formula  space group  case  method  electron work function [eV]
Ti3C2N(101)  Immm  TiC-terminated, with TiN beneath  DFT (r2SCAN)  3.68